According to r²SCAN, a defect pair of an O vacancy and Nb substituting for Hf (V_{O}–Nb_{Hf}) in monoclinic hafnia (3-coordinate O site, mean O–Hf bond length 2.08 Å, spin-only moments 1 μB (charge -2) and 2 μB (charge -3), charge -2 in a higher-lying local minimum) (remark: the spin is unsure; the host also self-traps holes; such values missed their lab check) has a photoluminescence linewidth at 0 K for recombination of a valence-band hole with the defect in charge state -3 of 0.40 eV.